Simulation summary

## diamond cubic Si in Fd-3m, Te on Si's site next to Zn on Si's site, charge +1, spin 1/2, about Cs symmetry, nucleus: Te with 3 Si at 2.58 to 2.59 Å and 1 Zn at 2.69 Å, part of the defect, 3.94 Å from the atom with the most spin
r²SCAN on HSE06 geometries results
remark: probably depends on the cell's size; the isotropic part lacks core polarization; in a test radical the isotropic part was over 25% off the all-electron value
¹²⁵Te isotropic hyperfine parameter a: 19.8 MHz
anisotropic ¹²⁵Te hyperfine constant b (A∥ = a + 2b): -6.13 MHz